Computed values

According to DFT-r2SCAN, Nd1 O4 Ta1 (space group P2_1/c) has a density of 8.13 g/cm^3 and an E_compound − E_competing phases of 17 meV/atom.
According to optB86b-vdW, tetragonal BiOCl has a density of 7.68 g/cm^3 and an E_compound − E_competing phases of -144 meV/atom. Experimentally, it has a density of 7.72 g/cm³ (bismoclite).